Calculated properties

According to PBEsol ΔSCF on r2SCAN+rVV10 geometries, a C atom (in a molecule with no bond to the surface; bonded to O and Co; one of 6 alike) of intact adsorbed dicobalt hexacarbonyl tert-butylacetylene on hydroxylated α-Al$_{2}$O$_{3}$(0001) surface with 15.3 bridging OH groups per nm² (coverage 0.73 per nm²) (remark: not checked against measurements; less sure, as electrons probably drifted into a level that the hole pulls down) has a core-level C 1s binding-energy shift (relative to C bonded to O and Co in gaseous CCTBA, a mean over 6 such atoms) of -0.96 eV. According to r2SCAN ΔSCF on r2SCAN+rVV10 geometries, a C atom (in C2H5S; bonded to 2 H, C and S) of reacted EtSH (split into C2H5S (on Y) and H (on O)) on hydroxylated cubic bixbyite Y$_{2}$O$_{3}$(111) (3.1 bridging OH/nm²) (coverage 0.52 per nm²) (remark: not checked against measurements; other products may be lower) has a CLS of C 1s relative to C bonded to 2 H, C and S in ethanethiol vapour of -2.24 eV, an initial-state part of the C 1s shift (relative to C bonded to 2 H, C and S in gaseous EtSH) of -0.80 eV and a final-state (screening) part of the C 1s shift (relative to C bonded to 2 H, C and S in gaseous EtSH) of -1.44 eV. At the PBEsol ΔSCF on r2SCAN+rVV10 geometries level, a C atom (in CH3; bonded to 3 H, and to 3 Co of the surface) of the adsorbed product of the step NMe2* → NMe* + CH3* (earlier: NMe2 is adsorbed alone) on adsorbate-free Co (0001) facet (coverage 1.19 per nm²) (remark: not checked against measurements; the product may have lower forms) shows a core-level C 1s binding-energy shift (relative to C bonded to 3 H and N in gaseous HNMe2, after adding the adsorbate-free surface's work function) of -2.34 eV. At the PBEsol ΔSCF on HSE06 geometries level, a C atom (bonded to 4 Si at 1.84 to 1.91 Å; 3.2 Å from the defect's centre; 1.9 Å into the 4H-SiC from the interface) at a C vacancy (charge -2; 3.7 Å into the 4H-SiC from the interface) in a stack of SiO$_{2}$ layer on the 4H-SiC(1$\bar{1}$00) surface (remark: atoms' shifts narrowly missed their lab check; one small model of the interface) shows a C 1s XPS peak shift toward higher binding energy relative to the mean line inside defect-free 4H-SiC of -0.90 eV, a C 1s ΔBE (initial-state part, ref. mean BE inside 4H-SiC without the defect) of -0.96 eV and a final-state contribution to the C 1s core-level shift relative to the mean line inside defect-free 4H-SiC of 0.06 eV. According to PBEsol ΔSCF on r2SCAN+rVV10 geometries, a C atom (in C2H6N; bonded to 3 H and N; C-N 1.47 Å) of the adsorbed product of the step Hf(NMe2)4 → Hf(NMe2)3* + NMe2* on Ru(0001) with a quarter monolayer of atomic oxygen adsorbed at hcp hollows in a (2×2) arrangement (coverage 0.99 per nm²) (remark: not checked against measurements; the product may have lower forms) has a core-level C 1s binding-energy shift (relative to C bonded to 3 H and N in gaseous Hf(NMe2)4, a mean over 8 such atoms, after adding the adsorbate-free surface's work function) of -0.38 eV. According to HSE06 ΔSCF on r2SCAN+rVV10 geometries, a C atom (in C5HCuF6O2; bonded to 3 F and C; one of 2 alike) of the adsorbed product of the step O-H* + Cu(hfac)2 → O-Cu(hfac)* + Hhfac on (101) surface of α-cristobalite SiO$_{2}$ with a single-silanol density of 4.9 nm⁻² (coverage 0.61 per nm²) (remark: not checked against measurements; the product may have lower forms) has a C 1s core-level shift with respect to C bound to 4 H atoms in gaseous CH$_{4}$ of 8.03 eV. According to PBEsol ΔSCF on r2SCAN+rVV10 geometries, a C atom (bonded to 3 H and Al; one of 2 alike) of intact adsorbed AlMe2(OiPr) on NH-terminated TiN(111) (1 ML of NH on the sites of the next N layer) (coverage 1.08 per nm²) (remark: not checked against measurements; an idealized termination; the hole is probably overscreened in this small cell) has a C 1s CLS (reference: C bonded to 3 H and Al in gas-phase Al(CH3)2(OiPr), work function φ of the adsorbate-free surface added) of -3.17 eV. According to r2SCAN ΔSCF on r2SCAN+rVV10 geometries, a C atom (in C6H18N3Sn; bonded to 3 H and N; one of 6 alike) of reacted Sn(NMe2)4 (split into C6H18N3Sn (on Ni and Si) and C2H6N (on Si)) on bare NiSi(010), in the setting Pnma, whose b is the shortest axis (coverage 0.44 per nm²) (remark: not checked against measurements; the thin slab distorts; the surface is metastable, as it has a lower form; other products may be lower) has a vacuum-referenced C 1s binding-energy shift (using the adsorbate-free surface work function) relative to C bonded to 3 H and N in gaseous Sn(NMe2)4 of -0.61 eV, a C 1s initial-state CLS (vs. C bonded to 3 H and N in gas-phase TDMASn, adsorbate-free surface work function added) of 1.53 eV and a final-state (screening) part of the C 1s shift (relative to C bonded to 3 H and N in gaseous Sn(NMe2)4, after adding the adsorbate-free surface's work function) of -2.14 eV. At the r2SCAN ΔSCF on r2SCAN+rVV10 geometries level, a C atom (in C2H4; bonded to 2 H and C, and to 2 W of the surface) of the adsorbed product of the step Et* → CH2=CH2* + H* (earlier: Et is adsorbed alone) on adsorbate-free W (110) facet (coverage 0.88 per nm²) (remark: not checked against measurements; the product may have lower forms) shows a C 1s binding energy shift with respect to C bound to 3 H and another C in gaseous C$_{2}$H$_{6}$ (adsorbate-free surface's work function added) of -1.67 eV, a C 1s BE shift due to initial-state effects (reference: C attached to 3 H and one other C in an isolated C$_{2}$H$_{6}$ molecule, after addition of the work function of the surface without adsorbate) of 2.17 eV and a final-state part of ΔBE(C 1s) vs. C bonded to 3 H and C in C$_{2}$H$_{6}$(g) (work function Φ of the adsorbate-free surface added) of -3.84 eV. At the r2SCAN ΔSCF on r2SCAN+rVV10 geometries level, a C atom (in C9H21O3Ti; bonded to 3 H and C; one of 6 alike) of the adsorbed product of the step Ti(OiPr)4 → Ti(OiPr)3* + OiPr* on clean anatase TiO$_{2}$(101) surface (coverage 0.86 per nm²) (remark: not checked against measurements; the product may have lower forms) shows a core-level C 1s binding-energy shift (relative to C bonded to 3 H and C in gaseous Ti(OiPr)4) of 0.16 eV, an initial-state part of the C 1s shift (relative to C bonded to 3 H and C in gaseous Ti(OiPr)4) of 1.23 eV and a final-state (screening) part of the C 1s shift (relative to C bonded to 3 H and C in gaseous Ti(OiPr)4) of -1.07 eV. According to PBEsol ΔSCF on r2SCAN+rVV10 geometries, a C atom (in C8H8O2Ru; bonded to H, 2 C and Ru; one of 4 alike) of the adsorbed product of the step Ru(chd)(CO)3 → Ru(chd)(CO)2* + CO (chd = 1,3-cyclohexadiene) on hydroxylated monoclinic HfO$_{2}$($\bar{1}$11) surface (2.3 terminal OH/nm², 2.3 bridging OH/nm²) (coverage 0.76 per nm²) (remark: not checked against measurements; the product may have lower forms) has a core-level C 1s binding-energy shift (relative to C bonded to H, 2 C and Ru in gaseous Ru(chd)(CO)3, C-C 1.43 to 1.51 Å, C-Ru 2.22 Å) of -0.86 eV. According to HSE06 ΔSCF on r2SCAN+rVV10 geometries, a C atom (in C4H10AlO; bonded to 3 H and Al) of reacted AlMe2(OiPr) (split into C4H10AlO (on Ge and Si) and CH3 (on Si)) on bare Si0.5Ge0.5(100), with buckled dimers (p(2×2)) (coverage 0.82 per nm²) (remark: not checked against measurements; one random arrangement of the alloy; other products may be lower) has a ΔE$_{B}$(C 1s) relative to gaseous Me2AlOiPr (reference C bound to 3 H and Al) of -0.74 eV.